Calculated properties

Hg₂CuF₈ in C2/m / r²SCAN / plasma frequency: 0.48 eV / rms Fermi velocity: 0.87 ×10⁵ m/s / resistivity times mean free path: 210 ×10⁻¹⁶ Ω m² / lowest plasma frequency: 0.16 eV / highest plasma frequency: 0.62 eV / resistivity times mean free path along best axis: 146 ×10⁻¹⁶ Ω m²
Nb₂Ti₂EuNa₃O₁₂ in P1 / r²SCAN / magnetic moment: 0.30 μB per atom
CuAgSe₄ in P2/c / r²SCAN / volume: 22.4 Å³ per atom
CoSr₂N₂ in C2/m / r²SCAN / energy above hull: 50 meV/atom / cohesive energy: 4.21 eV/atom / density: 4.90 g/cm³
InNb₂Ti in P4/mmm / r²SCAN / permittivity at 633 nm (ε1): -0.38 / permittivity at 633 nm (ε2): 26
C₁₃H₂₂B₂N₂Zn in P-1 / r²SCAN+rVV10 / nearest neighbours (H–C): 1.08 Å / nearest neighbours (H–B): 1.21 Å / nearest neighbours (N–C): 1.34 Å / nearest neighbours (C–C): 1.38 Å / nearest neighbours (H–Zn): 1.76 Å
InYFr₂I₆ in Fm-3m / r²SCAN+rVV10 / mean Bader charge (Fr): 0.88 e / mean Bader charge (Y): 1.95 e / mean Bader charge (In): 0.66 e / mean Bader charge (I): -0.73 e
CoMnMo in Imma / r²SCAN / mean Bader basin volume (Mo): 15.0 Å³ / mean Bader basin volume (Mn): 10.8 Å³ / mean Bader basin volume (Co): 11.9 Å³